{"compound": "Zr4HfTaMo2C8", "space_group": "C2/m", "method": "rMS-RPBEl", "remark": "doubtful: it includes the strain energy of another functional's geometry", "excess enthalpy over a mechanical mixture of P2/m Zr₂TaMoC₄ and P2/m Zr₂HfMoC₄ [meV per atom]": -1.037}